Computed values

formula & case & functional & remark & principal component of A(¹⁷O) with the smallest absolute value [MHz] & intermediate-magnitude principal value of the ¹⁷O hyperfine tensor [MHz] & principal component of A(¹⁷O) with the largest absolute value [MHz] & A_iso^core(¹⁷O) [MHz] \\
\hline
periclase (magnesium oxide) & substitutional scandium impurity at the magnesium site (Sc_Mg), charge 0, spin 1/2, about D4h symmetry, nucleus: O with 6 Mg at 2.09 to 2.11 Å, 4.71 Å from the atom with the most spin, mean of 8 alike & hybrid DFT (HSE06) & - & -0.89 & -0.91 & -1.38 & 0.03 \\
monoclinic hafnium oxide & barium-tungsten pair (Ba_Hf–W_Hf), charge +1, spin 1/2, about C1 symmetry, nucleus: O with 3 Hf at 2.05 to 2.12 Å, 2.65 Å from the atom with the most spin & hybrid DFT (HSE06) & a lower, rearranged state exists & -2.24 & -2.38 & -14.9 & 3.31 \\